Computed values

According to transition-state theory on rev-vdW-DF2//r²SCAN+rVV10, (cyclopentadienyl)tris(dimethylamido)hafnium adsorbed on a full inhibitor layer of pivalic acid (bound by tBuCOOH + NH2* → C5H9O2* + NH3; 3.4 per nm²), less one molecule per cell, on amorphous Si3N4 with 4.3 NH2 and 4.3 NH per nm² (1.16 nm² cell, gas at 10 Pa) (remark: not checked against measurements; one patch of a glass that a learned potential made; the slab has a lower form; with estimated vibrations) has a log10 of the equilibrium fractional coverage of the molecular (non-dissociated) precursor state at 250 °C, ignoring its reactions of -8.8.
At the transition-state theory on HSE06-D3(BJ)//r²SCAN+rVV10 level, triethylaluminium adsorbed on a full inhibitor layer of (dimethylamino)trimethylsilane (bound by SiMe3(NMe2) + H* → SiC3H9* + C2H7N; 0.7 per nm²) on methylated amorphous SiO2 (a model of SiOCH), with 2.8 Si-CH3 and 1.4 OH per nm² (1.45 nm² cell, gas at 10 Pa) (remark: not checked against measurements; one patch of a glass that a learned potential made; the slab may have a lower form; with estimated vibrations) shows a log10 of the equilibrium fractional coverage of the molecular (non-dissociated) precursor state at 250 °C, ignoring its reactions of -7.7.
According to transition-state theory on r²SCAN+rVV10, MoCl5 adsorbed on a full inhibitor layer of trimethylamine (bound by NMe3 → C3H8N* + ½ H2; 3.3 per nm²) on Mo(110) (clean surface) (1.54 nm² cell, gas at 10 Pa) (remark: not checked against measurements; the inhibitors move aside, over an unknown barrier; with estimated vibrations) has a log10 of the equilibrium fractional coverage of the molecular (non-dissociated) precursor state at 400 °C, ignoring its reactions of 0.0.
According to transition-state theory on r²SCAN+rVV10, tetrakis(dimethylamido)hafnium adsorbed on a full inhibitor layer of hexamethyldisilazane (bound by SiMe3(NHSiMe3) + H* → SiC3H9* + SiC3H11N; 2.5 per nm²) on amorphous HfO₂ film surface with an areal OH density of 6.7/nm² (1.19 nm² cell, gas at 10 Pa) (remark: not checked against measurements; one patch of a glass that a learned potential made; with estimated vibrations) has a log10 of the equilibrium fractional coverage of the molecular (non-dissociated) precursor state at 250 °C, ignoring its reactions of -8.3.
According to transition-state theory on r²SCAN+rVV10, tetrakis(tert-butoxo)hafnium adsorbed on a full inhibitor layer of ethanol (bound by EtOH → C2H5O* + ½ H2; 5.7 per nm²) on bare Ru(0001) (1.57 nm² cell, gas at 10 Pa) (remark: not checked against measurements; with estimated vibrations) has a log10 of the equilibrium fractional coverage of the molecular (non-dissociated) precursor state at 250 °C, ignoring its reactions of -9.5.
According to transition-state theory on r²SCAN+rVV10, bis(tert-butylimido)bis(dimethylamido)molybdenum adsorbed on a full inhibitor layer of acetylacetone (enol) (bound by Hacac + OH* → C5H7O2* + H2O; 3.6 per nm²) on amorphous Al₂O₃ film surface with an areal OH density of 7.2/nm² (1.11 nm² cell, gas at 10 Pa) (remark: not checked against measurements; crowded by its periodic images; one patch of a glass that a learned potential made; the slab has a lower form; with estimated vibrations) has a log10 of the equilibrium fractional coverage of the molecular (non-dissociated) precursor state at 250 °C, ignoring its reactions of -9.1.
At the transition-state theory on r²SCAN+rVV10 level, HfCl4 adsorbed on a full inhibitor layer of iodoethane (bound by EtI → C2H5* + I*; 2.7 per nm²) on Cu(111) (clean surface) (1.48 nm² cell, gas at 10 Pa) (remark: not checked against measurements; the inhibitors move aside, over an unknown barrier; with estimated vibrations) shows a log10 of the equilibrium fractional coverage of the molecular (non-dissociated) precursor state at 250 °C, ignoring its reactions of -8.3.
According to transition-state theory on r²SCAN+rVV10, tricarbonyl(trimethylenemethane)ruthenium adsorbed on a full inhibitor layer of trimethoxy(propyl)silane (bound by Si(nPr)(OMe)3 → SiC5H13O2* + CH3O*; 1.7 per nm²) on clean (100)-oriented TiN surface (1.78 nm² cell, gas at 10 Pa) (remark: not checked against measurements; its electronic state is in doubt; with estimated vibrations) has a log10 of the equilibrium fractional coverage of the molecular (non-dissociated) precursor state at 250 °C, ignoring its reactions of -9.6.
At the transition-state theory on rev-vdW-DF2//r²SCAN+rVV10 level, MoF6 adsorbed on a full inhibitor layer of acetylacetone (enol) (bound by Hacac → C5H7O2* + ½ H2; 2.7 per nm²), less one molecule per cell, on W(110) (clean surface) (1.48 nm² cell, gas at 10 Pa) (remark: not checked against measurements; with estimated vibrations) shows a log10 of the equilibrium fractional coverage of the molecular (non-dissociated) precursor state at 400 °C, ignoring its reactions of 0.0.